Compound, Space group, System, Method, Remark, Result
wurtzite-type Al0.75Sc0.25N substituted with calcium on 6.25% of the cation sites and compensating nitrogen vacancies on 2.08% of the nitrogen sites, -, "zero stress, single Al33Sc12Ca3N47 SQS, homogeneous polarization switching via the nonpolar h-BN-like phase", r²SCAN, not checked against measurements, "ferroelectric switching energy barrier 96.1 meV per formula unit; end-point energy difference of the switching path (final minus initial) at fixed dopant arrangement 14.9 meV per formula unit; c-axis spontaneous polarization, half the polarization change on switching 102.4 μC cm⁻²"
two-atom system of uncharged Si and Ba in free space, -, lowest unrestricted SCF solution located, scalar-relativistic ωB97M-V, unlike r2SCAN's, N↑ − N↓ at 2.4 Å separation 0.00
amorphous InGaZnO4 (a-InGaZnO4), -, "O atom (bonded to 1 Ga and 2 Zn; to 1 Ga and 3 Zn without the defect; 3.96 Å from the defect) at an O vacancy holding one H (charge +1; as H on metal; the missing O was bonded to 1 In, 1 Ga and 2 Zn; nearest metals Ga at 1.9 Å, Zn at 2.3 Å, Zn at 2.4 Å, In at 2.5 Å and Zn at 3.2 Å)", r²SCAN, "not checked against measurements; a learned potential made the glass; without the cell's charged background, about 0.2 eV higher per unit of positive charge; with the core hole its sign may differ", initial-state O 1s core-level binding energy shift relative to the O average in the defect-free film -0.08 eV; initial-state oxygen 1s core-electron binding energy minus that of the same atom without the defect -0.54 eV
gaseous ZnCpCl⁻, -, "doublet, rearranged, anion of: chloro(cyclopentadienyl)zinc", ωB97X-D3(BJ), -, Hirshfeld partial charge on zinc 0.18 e; Hirshfeld partial charge on chlorine -0.52 e; net Hirshfeld spin population at the Zn site 0.75; net Hirshfeld spin population at the Cl site 0.09
amorphous In-Ga-Zn-O (In:Ga:Zn = 1:2:1), -, "Ga atom (bonded to 5 O; 2.95 Å from the defect) at interstitial H (charge -1; as a hydroxyl; nearest metals Ga at 2.4 Å, In at 2.5 Å, Ga at 2.8 Å, Ga at 2.9 Å and In at 3.0 Å)", LAK on r2SCAN geometries, "such values missed their lab check; a learned potential made the glass; it may ionize in a larger cell; metals trap two of the electrons, and in HSE06 such forms are almost never as stable as charge +1; includes a lasting rearrangement of the glass", nuclear quadrupole coupling constant C_Q of ⁷¹Ga -15.7 MHz
"bare Rh(111) following hydrogen adsorption, 4.0 × 10¹⁴ cm⁻² H added", -, 0.75 nm² supercell, r2SCAN+rVV10, from a provisional projection; r2SCAN+rVV10's magnetism here may be an artefact, "ICOHP_avg,before of retained Rh–Rh back bonds for surface Rh that ends up bonded to 1 added H -1.27 eV; mean ICOHP per intact Rh–Rh back bond in the modified surface, surface Rh carrying 1 added H -1.21 eV"
reaction CoOCl2(g) + e⁻ → CoOCl⁺(g) + Cl(g) + 2e⁻, -, -, PBE0-D3(BJ)//ωB97X-D3(BJ), not checked against measurements; a ground state's spin is unsure, "E_th (thermochemical, 0 K) 12.78 eV"
zincblende indium phosphide, -, "P vacancy defect, total magnetic moment 1 μB for q = +2 and 0 μB for q = +1", DD-r2SCAN, "one charge is never the lowest (negative U); one vibration describes it poorly; other motions may carry the capture; from an extrapolated curve; such barriers missed their lab check, and real ones can be far lower", Marcus barrier for electron capture in charge state +2 0.22 eV
4H-silicon carbide, -, "defect pair of a B-on-Si substitution and a C self-interstitial, 4H polytype, charge -1, on the Si site with 4 C at 1.88 to 1.89 Å, atom: C with 1 B at 1.48 Å and 2 C at 1.60 Å, part of the defect", PBEsol ΔSCF on r2SCAN geometries, such values missed their lab check, C 1s core-level binding energy shift relative to the average over C sites in the perfect crystal -0.53 eV
an O vacancy near the interface of amorphous ZrO2 on amorphous Al2O3, -, "5.7 Å into the amorphous ZrO2 from interface 1, at a site bonded to 3 Zr", HISS, one site in one model; a lower structure may be missing; the same calculation in HSE06 missed its lab check, U_eff = E(q+1) + E(q−1) − 2E(q) at q = +1 0.38 eV
non-crystalline HfSiO4, -, "reaction Hf-O + H2O → Hf-OH + H-O of one molecule with one Hf-O bond, at one 2.01 Å bond picked for a low transition state, with the attacked Hf bonded to 6 O, and the leaving O to 1 Si and 1 Hf at an angle of 103° to the bond, with the molecule beside it, before it reacts", r2SCAN+rVV10, a learned potential made the glass; other bonds change too, q_Bader(attacked Hf) 2.58 e; leaving O Bader charge -1.48 e; net atomic charge of the molecule's O from Bader analysis -1.33 e; net Bader charge on the transferring H 0.68 e
two-atom system of uncharged N and K in free space, -, energetically most favorable electronic state identified, scalar-relativistic r2SCAN, -, energy spacing of the two most stable electronic configurations identified at an interatomic distance of 0.15 Å 0.20 eV; energy spacing of the two most stable electronic configurations identified at an interatomic distance of 0.2 Å 0.05 eV; energy spacing of the two most stable electronic configurations identified at an interatomic distance of 0.25 Å 0.12 eV; energy spacing of the two most stable electronic configurations identified at an interatomic distance of 0.3 Å 0.09 eV; energy spacing of the two most stable electronic configurations identified at an interatomic distance of 0.35 Å 0.32 eV; energy spacing of the two most stable electronic configurations identified at an interatomic distance of 1.6 Å 0.43 eV
the gas-phase reaction Al(N(CH3)2)(C2H5)2 → Al(N(CH3)2) + CH3CH2CH2CH3, -, -, rev-vdW-DF2//PBE0-D3(BJ), not checked against measurements, molar reaction enthalpy at 298 K 83.1 kJ/mol
"bare, unpassivated (0001) surface of the α polymorph of Al2O3", -, "Hf atom (bonded to 4 I, and to 3 O of the surface) of intact adsorbed HfI4, θ = 0.73 nm⁻²", r2SCAN ΔSCF on r2SCAN+rVV10 geometries, "its lab check passed, but had no case like this; its calibration, in a metal, may not carry over; at best metastable, as a reacted form is lower; less sure for a transition metal in a compound", "Hf 4f7/2 core ionization energy (relative to the vacuum level of the surface with no adsorbate, calibrated using one experimental peak) 22.47 eV"
Mo(CH3C(CH2)(CH3)N)((CH3)3CN)(N(CH3)2)2 adsorbed on Mo(110), -, -, r2SCAN+rVV10//rev-vdW-DF2, "the same calculation in rev-vdW-DF2 missed its lab check; some starts fell apart, so it may be short-lived", "E_form using solid Mo and CH4, NH3 and H2 gases as references 7.03 eV"
low quartz (silica), -, "defect pair of a C-on-Si substitution and a Mg-on-Si substitution, charge -1, spin 1/2, about C1 symmetry, nucleus: Si with 4 O at 1.56 to 1.65 Å, 4.66 Å from the atom with the most spin", DD-PBE0 on HSE06 geometries, the isotropic part lacks core polarization, ²⁹Si Fermi contact term -0.72 MHz; anisotropic ²⁹Si hyperfine constant b (A∥ = a + 2b) -0.21 MHz
N_O in amorphous In-Ga oxide (In:Ga = 1:5), -, "O site initially coordinated by four Ga (1.89, 1.93, 2.06, 2.28 Å), Fermi level at the CBM, chemical potentials from ½N2 and ½O2", HISS, "a learned potential made the glass; not checked against measurements, and a related check on crystals missed; one site in one model", E_f (q = -1) 3.54 eV
the gas-phase ion-pair formation e⁻ + Ru(acac)(CO)2 → Ru(CO)2⁺ + acac⁻ + e⁻, -, acac: acetylacetonato, B2GP-PLYP-D3(BJ)//ωB97X-D3(BJ), not checked against measurements, "E_th (thermochemical, 0 K) 9.34 eV"
amorphous In-Ga-Zn-O (In:Ga:Zn = 1:1:4), -, "O atom (of a hydroxyl; neighbours Zn at 2.05 Å (which has 4 O), Zn at 2.05 Å (4 O), Zn at 2.15 Å (4 O); H at 0.987 Å; 0.99 Å from the defect) at interstitial H (charge +1; as a hydroxyl; nearest metals Zn at 2.5 Å, Zn at 2.5 Å, Zn at 2.6 Å, Zn at 2.7 Å and Ga at 3.2 Å)", r2SCAN with half a core hole, such values missed their lab check; a learned potential made the glass, shift in the O K-edge absorption threshold with respect to the same atom without the defect 2.14 eV; centre-of-gravity shift of the O K-edge absorption spectrum with respect to the same atom in the defect-free cell 1.17 eV
Si(001)(2×1)-H, -, "band of the wag of BH2 bonded to Ge and Si (one mode per cell) at the reacting site after the step BH3(g) + H* → BH2* + H2(g) (at a surface Ge atom next to Si), 2.4 nm² surface cell", PBEsol, not checked against measurements; the product may have lower forms, out-of-plane IR intensity per cell 1.0 km/mol
Cu substituting for W in amorphous W2N, -, averaged over the different sites, RPBE on r2SCAN geometries, not checked against measurements; a learned potential made the glass; only 2 sites gave a value; sites were chosen for an easy hop of the host's atom, "vacancy exchange barrier with a neighboring W vacancy 0.31 eV; difference in vacancy-mediated diffusion activation energy from W self-diffusion, taken as barrier difference less vacancy binding energy -0.89 eV"
first intermediate in the aqueous cleavage of the Si-H bond of Si(SiH3)(PH2)(OH)-H (a cluster model of silicon with phosphorus) by F⁻, -, "3 further explicit waters, etchant at 1 mol/L, associative path; at this point: adduct", B3LYP-D4/C-PCM, -, Si-H bond distance (bond to the leaving group) 1.493 Å; new-bond length d(Si–F) 1.806 Å; angle between the newly formed bond and the leaving-group bond 88 °
Sn-doped (11-21)[1-100] symmetric tilt GB in hcp Ru, -, "Ru-site substitution at the site of greatest compression, GB area per solute 0.84 nm²", r²SCAN, this method missed its lab check, "solute binding energy relative to a substitutional site in bulk Ru, negative if bound -0.14 eV"
Ni substituting for one Nb atom at a depth of 3.3 Å in Si-terminated NbSi2(10-12), -, -, rev-vdW-DF2, -, height of the nickel atom over the uppermost atoms of the pristine surface -3.54 Å; displacement Δr of Ni from its nominal lattice site 0.30 Å; closest nickel–silicon contact distance 2.42 Å; partial charge on Ni from Bader analysis -0.25 e; maximal displacement magnitude among host atoms 0.43 Å
WNiP, P-62m, r2SCAN structure, HSE06, -, "ρλ along the a axis at constant λ 16.2 ×10⁻¹⁶ Ω m²; resistivity–mean free path product for transport along c, constant-λ approximation 16.9 ×10⁻¹⁶ Ω m²; resistivity-mean free path product ρλ in the constant-λ approximation (from the orientationally averaged conductivity) 16.5 ×10⁻¹⁶ Ω m²"
the aqueous equilibrium [AsO2(OH)2]⁻ + C3H4O4 ⇌ [As(C3H2O4)(OH)4]⁻, -, "ligand, in any protonation state: malonate", ωB97M-V/SMD//B3LYP-D4 with 12 explicit outer waters plus a DLPNO-CCSD(T) correction found without them, "not checked against measurements, and ωB97M-V/SMD's mean absolute error on binding constants is 1.8 log units", log K at 25 °C -9.3
the reaction CHNH* → CH* + NH* on Ru/Si-terminated CsCl-type RuSi(110), -, -, optB88-vdW//rev-vdW-DF2, the same calculation in rev-vdW-DF2 missed its lab check, E_a from the adsorbed reactant 1.21 eV
first transition state in the aqueous cleavage of the Si-O bond of SiF3-OSi(CH3)3 (a cluster model of a silylated oxide or low-k film) by water (helped by H3PO4), -, "3 further explicit waters, etchant at 1 mol/L, associative path; at this point: Si-O forms", ωB97M-V/SMD//B3LYP-D4, -, WBI(Si–O_leaving) 0.75; intrinsic atomic orbital partial charge on the central silicon atom 2.06 e; charge of the departing O atom in the intrinsic atomic orbital basis -0.99 e; Wiberg index of the developing Si···O bond 0.22
"H-covered Si0.5Ge0.5(100) surface (2×1, 1 H on each dimer atom)", -, "etch step (*Si)SiH3 + H(g) → *Si• + SiH4(g) (H• breaking the last Si-Si back bond; once the site has reacted with 2 H2), at a site with one Si that starts bonded to H at 1.48, H at 1.49, H at 1.49 and Si at 2.35 Å, whose 2.35 Å bond breaks, 1.22 nm² cell", HSE06-D3(BJ)//r2SCAN+rVV10, "its k-points omit Γ, so the gap may be too wide; may include the relief of strain in an etched pit; one random arrangement of the alloy", "calculated band gap E_g of the thin slab after reaction (surface states included, any gas-phase product removed) 1.17 eV; E_HOMO − E_vac of the slab (after the step, any gaseous product desorbed) -4.92 eV; bottom of the slab's unoccupied states relative to vacuum at the end of the step, with any evolved gas removed -3.75 eV"
gaseous WH2F2, -, name: difluorodihydridotungsten, B2GP-PLYP-D3(BJ)//ωB97X-D3(BJ), not checked against measurements; a ground state's spin is unsure, IP_vert 8.76 eV; adiabatic ionization energy 8.24 eV; VEA 0.70 eV; electron affinity E(optimized neutral) − E(optimized anion) 0.87 eV; vertical detachment energy of the anion 1.88 eV
"Si(OSiH3)2(OH)-OSiH3 + 2 HF reaction (aqueous, Si-O cleavage, SiO2 cluster model)", -, "3 extra explicit H2O, [preassociated etchant] = 1 M, associative mechanism", LC-ωPBE-D3(BJ)/SMD//B3LYP-D4, this method missed its lab check; the change with temperature is unreliable, common logarithm of the transition-state theory (TST) rate per bond per second with 1 molar pre-associated etchant at 80 °C 0.8
amorphous In-Zn oxide (In:Zn = 1:3), -, "O atom (of a hydroxyl; neighbours Zn at 1.98 Å (which has 4 O), In at 2.17 Å (5 O), Zn at 2.33 Å (5 O); H at 0.996 Å; 1.0 Å from the defect) at interstitial H (charge +1; as a hydroxyl; nearest metals Zn at 2.5 Å, In at 2.6 Å, Zn at 2.6 Å, Zn at 2.6 Å and Zn at 2.6 Å), 1 eV broadening, energy scale calibrated to ZnO's measured peak", r2SCAN with a full core hole, such values missed their lab check; a learned potential made the glass, leading-edge position of the O K-edge XAS at σ_abs = 0.25 Mb 533.50 eV; O K-edge XAS centroid (528–548 eV) 539.34 eV; position of the 1st of 2 absorption peaks at the O K edge 535.1 eV; position of the 2nd of 2 oxygen K-edge absorption peaks 539.0 eV